First-principles data

r²SCAN+rVV10 predicts that the reaction O-Cu(hfac)* + H2O → O-Cu(OH)* + Hhfac (co-reactant's ligand exchange; following O-H* + Cu(hfac)2 → O-Cu(hfac)* + Hhfac; the grafted Cu is bonded to one O of the surface) on α-cristobalite SiO2(101) with 4.9 Q3 silanols (single Si-OH) per nm² (1.63 nm² slab cell) (remark: not checked against measurements) has a binding energy before reaction (negative if bound) of -1.06 eV, an energy of the separated products relative to the separated reactants of 0.94 eV, a reaction energy ΔE, separated reactants → adsorbed products (before desorption) of 0.33 eV and a desorption energy E_des (gaseous product) of 0.61 eV.
rev-vdW-DF2//r²SCAN+rVV10 gives the reaction H(g) + F* → HF(g) (abstraction by a radical) at a surface C atom on otherwise hydrogen-terminated diamond(111) (neighbouring C capped by H, 0.88 nm² simulation cell) (remark: not checked against measurements) a binding energy before reaction (negative if bound) of -0.04 eV, an energy of the separated products relative to the separated reactants of -0.92 eV, a reaction energy ΔE, separated reactants → adsorbed products (before desorption) of -0.96 eV and a desorption energy E_des (gaseous product) of 0.03 eV.
rev-vdW-DF2//r²SCAN+rVV10 predicts that the etch step (*Si)2(*SiH)Si• + SF6(g) → (*Si)2(*SiH)SiF + SF5(g) (the dangling bond taking F from SF6) on Si(100)-(2×1):H with one H per dimer atom (periodic slab with a lateral area of 1.18 nm²) (remark: not checked against measurements) has a binding energy of the reactant to the surface (negative if bound) of -0.22 eV, a ΔE_rxn with reactants and products at infinite separation of -1.65 eV, an energy of the adsorbed products relative to the separated reactants of -1.96 eV and a desorption energy E_des of the volatile product of 0.31 eV.
HSE06-D3(BJ)//r²SCAN+rVV10 gives the etch step HCl(g) → Cl (on 1 In) + H (on 1 P) (HCl splitting its H-Cl bond, starting over In and P) on adsorbate-free InP(110) (periodic slab with a lateral area of 1.47 nm²) (remark: not checked against measurements) a binding energy of the reactant to the surface (negative if bound) of -0.38 eV, a reaction energy from separated reactants to product of -1.38 eV and an energy of the same dissociation relative to the separated reactants, product in its lowest-energy structure found even if bonded otherwise than in the equation of -1.55 eV.
r²SCAN+rVV10 predicts that the reaction BH3 → BH2* + H* (dissociative adsorption) on uncovered Rh(111) surface (0.99 nm² slab cell) (remark: not checked against measurements; r2SCAN+rVV10's magnetism here may be an artefact) has a binding energy before reaction (negative if bound) of -2.97 eV.
HSE06-D3(BJ)//r²SCAN+rVV10 predicts that the etch step (*Ge)GeH(OH)2 + HCl(g) → *GeH + GeHCl(OH)2(g) (HCl breaking the last Ge-Ge back bond) on hydrogen-terminated germanium (111) with one Ge-H bond per top-layer atom (periodic slab with a lateral area of 1.25 nm²) (remark: not checked against measurements) has a binding energy of the reactant to the surface (negative if bound) of -0.40 eV, a ΔE_rxn with reactants and products at infinite separation of -0.01 eV, an energy of the adsorbed products relative to the separated reactants of -0.32 eV and a desorption energy E_des of the volatile product of 0.31 eV.
RPBE//r²SCAN+rVV10 gives the reaction H2 → H* + H* (dissociative adsorption) on bare Cu(100) (1.01 nm² cell) (remark: not checked against measurements) a binding energy before reaction (negative if bound) of 0.26 eV and a reaction energy relative to the separated reactants of -0.10 eV.
RPBE//r²SCAN+rVV10 gives the reaction Ga(CH3)3(g) + H* → Ga(CH3)2* + CH4(g) (exchange with a surface group; the two bonds swap partners) at a surface Ge atom next to Ge on H-terminated Si(001)-(2×1) (periodic cell with a 2.36 nm² cross section) (remark: not checked against measurements) an initial-state adsorption energy ΔE_ads (negative if energetically favourable) of 0.28 eV, a reaction energy with reactants and products at infinite separation of -0.82 eV, a ΔE (separated reactants → adsorbed products, before desorption) of -0.62 eV and a desorption energy of the gaseous byproduct of -0.19 eV.
HSE06-D3(BJ)//r²SCAN+rVV10 predicts that the reaction AlMe3 → AlMe2* + Me* (dissociative adsorption) on clean (110) surface of InAs (1.57 nm² slab cell) (remark: not checked against measurements) has a binding energy before reaction (negative if bound) of -1.40 eV, a reaction energy relative to the separated reactants of -1.29 eV and a product energy referenced to the separated reactants, at the energetically preferred site found of -1.30 eV.
RPBE//r²SCAN+rVV10 gives the reaction H2 → H* + H* (dissociative adsorption) on bare rutile TiO2(110) (1.15 nm² cell) (remark: not checked against measurements; sensitive to the slab's thickness) a binding energy before reaction (negative if bound) of 0.07 eV.
r²SCAN+rVV10 gives the ligand transfer F* + In(CH3)3 → CH3* + InF(CH3)2, which hands CH3 to a top Al atom (originally bonded to 5 F) on α-AlF3(01-12), 5c site (lateral cell area of 1.92 nm²) (remark: not checked against measurements) an initial-state adsorption energy E_ads (negative values indicate binding) of -1.90 eV, a ΔE (separated reactants → separated products) of 1.51 eV, a reaction energy before product desorption, relative to the separated reactants of -1.43 eV and a desorption energy of the product molecule of 2.94 eV.
HSE06-D3(BJ)//r²SCAN+rVV10 with a ωB97M-V cluster correction predicts that the etch step (*C)3Si• + CH3F(g) → (*C)3SiF + CH3(g) (the dangling bond taking F from CH3F) on 4H-SiC(0001):H (1 H per top Si) (periodic slab with a lateral area of 0.98 nm²) (remark: not checked against measurements; on the hexagonally stacked one of this polytype's two terraces) has a binding energy of the reactant to the surface (negative if bound) of -0.11 eV, a ΔE_rxn with reactants and products at infinite separation of -1.89 eV, an energy of the adsorbed products relative to the separated reactants of -2.02 eV and a desorption energy E_des of the volatile product of 0.13 eV.
HSE06-D3(BJ)//r²SCAN+rVV10 gives the ligand transfer F* + SiCl2(CH3)2 → Cl* + SiFCl(CH3)2, which hands Cl to a top Si atom (originally bonded to 3 N and 1 F) on β-Si3N4(0001) with 6.0 F and 6.0 NH per nm² (1.50 nm² cell) (remark: not checked against measurements) an initial-state adsorption energy E_ads (negative values indicate binding) of -0.49 eV, a ΔE (separated reactants → separated products) of 0.11 eV, a reaction energy before product desorption, relative to the separated reactants of -0.44 eV and a desorption energy of the product molecule of 0.55 eV.
rev-vdW-DF2//r²SCAN+rVV10 predicts that the etch step *Y + *OH + HF(g) → *Y-F + H2O(g) (HF turning OH into H2O; once the site has reacted with 1 HF) on bare bixbyite Y2O3(111) (1.94 nm² cell) (remark: not checked against measurements) has a binding energy of the reactant to the surface (negative if bound) of -1.10 eV, a ΔE_rxn with reactants and products at infinite separation of -0.53 eV, an energy of the adsorbed products relative to the separated reactants of -1.34 eV and a desorption energy E_des of the volatile product of 0.81 eV.
rev-vdW-DF2//r²SCAN+rVV10 predicts that the reaction NH3(g) → NH2* + H* (dissociative adsorption; NH2 goes to the Ga atom and H to the N atom) at two top atoms that face each other across a trough (bare Ga and bare N) on bare GaN(10-10) surface (1.32 nm² slab cell) (remark: not checked against measurements) has a binding energy before reaction (negative if bound) of -1.51 eV and a reaction energy relative to the separated reactants of -1.52 eV.
HSE06-D3(BJ)//r²SCAN+rVV10 predicts that the ligand transfer F* + SiCl2(CH3)2 → Cl* + SiFCl(CH3)2, which hands Cl to a top In atom (originally bonded to 3 O and 3 F) on fluorinated bixbyite In2O3(111), F areal density 3.4 × 10¹⁴ cm⁻² (lateral cell area of 1.78 nm²) (remark: not checked against measurements; the reagent may bind far more strongly at the surface's O) has an initial-state adsorption energy E_ads (negative values indicate binding) of -0.56 eV.
r²SCAN+rVV10 predicts that the reaction GeH4(g) + NH2* → NH(GeH3)* + H2(g) (exchange with a surface group; the two bonds swap partners) at a surface Al atom on H-passivated AlN(0001), except at the reaction site (H on 3 of every 4 surface atoms, including a neighbouring Al, 1.00 nm² slab cell) (remark: not checked against measurements; the surface rearranged as it relaxed) has a binding energy before reaction (negative if bound) of -0.83 eV, an energy of the separated products relative to the separated reactants of 0.33 eV, a reaction energy ΔE, separated reactants → adsorbed products (before desorption) of -0.05 eV and a desorption energy E_des (gaseous product) of 0.39 eV.
r²SCAN+rVV10 predicts that the reaction Ta(NtBu)(NEt2)3 → Ta(NtBu)(NEt2)2* + NEt2* (dissociative adsorption) on bare α-Al2O3(0001) (1.37 nm² cell) (remark: not checked against measurements) has an initial-state adsorption energy ΔE_ads (negative if energetically favourable) of -4.20 eV, a reaction energy relative to the separated reactants of -3.61 eV and a ΔE from isolated reactants to the product in its lowest-energy configuration found of -4.75 eV.
ωB97M-V//r²SCAN+rVV10 predicts that the reaction H2O(g) + Cl* → OH* + HCl(g) (exchange with a surface group; the molecule's H atom bonds to the surface group's Cl atom, and the rest of the molecule stays on the surface) at a surface In atom on H-passivated InN(0001), except at the reaction site (H on 3 of every 4 surface atoms, including a neighbouring In, 1.30 nm² slab cell) (remark: not checked against measurements) has a binding energy before reaction (negative if bound) of -1.42 eV and an energy of the separated products relative to the separated reactants of 0.68 eV.
rev-vdW-DF2//r²SCAN+rVV10 gives the reaction Ge2H6(g) → Ge2H5* + H* (dissociative adsorption; Ge2H5 goes to the Sn atom and H to the Ge atom) at neighbouring atoms of two dimers in one row (bare Ge and bare Sn) on clean germanium (001) surface with a 2×1 reconstruction (2.56 nm² slab cell) (remark: not checked against measurements) a binding energy before reaction (negative if bound) of -0.49 eV and a reaction energy relative to the separated reactants of -1.10 eV.
HSE06-D3(BJ)//r²SCAN+rVV10 predicts that the reaction TiCl4 → TiCl3* + Cl* (dissociative adsorption) on clean (110) surface of GaAs (1.35 nm² slab cell) (remark: not checked against measurements) has a binding energy before reaction (negative if bound) of -1.25 eV and a reaction energy relative to the separated reactants of -1.42 eV.
ωB97M-V//r²SCAN+rVV10 predicts that the ligand transfer F* + PCl3 → Cl* + PFCl2, which hands Cl to a top Zn atom (originally bonded to 4 F and 1 O) on fluorinated ZnO(10-10) in the wurtzite structure, 11.9×10¹⁴ F/cm² (lateral cell area of 1.34 nm²) (remark: not checked against measurements; the surface is metastable, as it has a lower form) has an initial-state adsorption energy E_ads (negative values indicate binding) of -0.57 eV, a reaction energy before product desorption, relative to the separated reactants of -0.66 eV and an overall reaction energy for the lowest-energy surface structure found, separated reactants to separated products of -0.92 eV.
r²SCAN+rVV10 gives the reaction SiH2(NEt2)2 → SiH2(NEt2)* + NEt2* (dissociative adsorption) on bare TiN(100) (1.16 nm² cell) (remark: not checked against measurements; its electronic state is in doubt) a binding energy before reaction (negative if bound) of -2.74 eV and a reaction energy relative to the separated reactants of -1.53 eV.
rev-vdW-DF2//r²SCAN+rVV10 gives the ligand transfer F* + Al(CH3)3 → CH3* + AlF(CH3)2, which hands CH3 to a top Zr atom (originally bonded to 6 F) on β-ZrF4(-111) (1.80 nm² cell) (remark: not checked against measurements) an initial-state adsorption energy E_ads (negative values indicate binding) of -0.55 eV, a ΔE (separated reactants → separated products) of 0.36 eV, a reaction energy before product desorption, relative to the separated reactants of -0.87 eV and a desorption energy of the product molecule of 1.23 eV.
RPBE//r²SCAN+rVV10 predicts that the etch step CF4(g) → CF3 (on 1 O) + F (on 1 Sn) (CF4 breaking its C-F bond) on adsorbate-free rutile SnO2(110) (periodic slab with a lateral area of 1.29 nm²) (remark: not checked against measurements; sensitive to the slab's thickness) has a binding energy of the reactant to the surface (negative if bound) of 0.20 eV and a reaction energy from separated reactants to product of -0.93 eV.
rev-vdW-DF2//r²SCAN+rVV10 predicts that the ligand transfer F* + BCl3 → Cl* + BFCl2, which hands Cl to a top Ga atom (originally bonded to 3 F and 2 O) on fluorine-passivated β-Ga2O3(010) with 11.6 fluorine atoms per nm² (lateral cell area of 1.37 nm²) (remark: not checked against measurements; the surface is metastable, as it has a lower form) has an initial-state adsorption energy E_ads (negative values indicate binding) of -1.26 eV.
rev-vdW-DF2//r²SCAN+rVV10 predicts that the etch step NF3(g) → F (on 1 Zn) + NF2 (on 1 S) (NF3 breaking its N-F bond) on bare zinc-blende ZnS(110) (1.22 nm² cell) (remark: not checked against measurements) has an initial-state adsorption energy E_ads (negative values indicate binding) of -0.18 eV and a reaction energy from the separated reactants to the product of -0.32 eV.
HSE06-D3(BJ)//r²SCAN+rVV10 predicts that the ligand transfer Cl* + Zn(C2H5)2 → C2H5* + ZnCl(C2H5), which hands C2H5 to a top Zn atom (originally bonded to 4 Cl) on δ-ZnCl2(100) (1.82 nm² cell) (remark: not checked against measurements) has an initial-state adsorption energy E_ads (negative values indicate binding) of -0.61 eV, a ΔE (separated reactants → separated products) of 0.56 eV, a reaction energy before product desorption, relative to the separated reactants of 0.14 eV, a desorption energy of the product molecule of 0.42 eV and an overall reaction energy for the lowest-energy surface structure found, separated reactants to separated products of 0.36 eV.
r²SCAN+rVV10 gives the ligand transfer O* + PCl3 → O-PCl2* + Cl*, which hands Cl to a top Zr atom (originally bonded to 6 O) on ZrO2(-111) (monoclinic phase, bare surface) (lateral cell area of 1.33 nm²) (remark: not checked against measurements) an initial-state adsorption energy E_ads (negative values indicate binding) of -1.05 eV.